First-principles data

1. monoclinic nickel(II) tungstate(11-1) slab: r2SCAN+U+rVV10 surface energy γ 1.14 J/m²
2. Nd1 O3 V1(112) slab (P21/m): r2SCAN+U surface energy γ 1.39 J/m²
3. Ba3 Sn2(001) slab (P4/mbm): DFT-r2SCAN surface energy γ 0.55 J/m²
4. B2 MgAg (Pm-3m), (210) surface: DFT-r2SCAN surface energy γ 1.08 J/m²
5. PaMnSi2 (Cmcm), (150) surface: r2SCAN+rVV10 surface energy γ 1.73 J/m²
6. Ga1 Pt1 Zr4(101) slab (P4/mcc): DFT-r2SCAN surface energy γ 1.80 J/m²
7. NaV3O8 (P21/m), (100) surface: DFT-r2SCAN surface energy γ 0.40 J/m²
8. Au1 Fe7(310) slab (Im-3m): DFT-r2SCAN surface energy γ 2.11 J/m²